NCO⁻ formation from gaseous Ge(NCO)4 by electron-induced ion-pair dissociation, leaving Ge(NCO)3⁺ by ωB97M-V//ωB97X-D3(BJ) (remark: not checked against measurements) => reaction threshold energy from thermochemistry at 0 K 8.66 eV